r2SCAN predicts that an O atom (bonded to 1 In and 2 Ga; 3.68 Å from the defect) at an O vacancy holding one H (charge -1; as H on metal; the missing O was bonded to 3 In; nearest metals In at 1.6 Å, In at 1.9 Å, In at 2.1 Å, Zn at 3.0 Å and Zn at 3.3 Å) in InGaZnO4 in a low-density amorphous state at 4.75 g/cm³ (remark: such values missed their lab check; a learned potential made the glass; it may ionize in a larger cell; metals trap two of the electrons, and in HSE06 such forms are almost never as stable as charge +1) has a ¹⁷O quadrupole coupling constant (C_Q) of 5.31 MHz and a quadrupolar asymmetry parameter η_Q of 0.33.